When As₆GdIrPt₃ (C2/c) is calculated with PBE+U, the net magnetic moment is 0.64 μB per atom.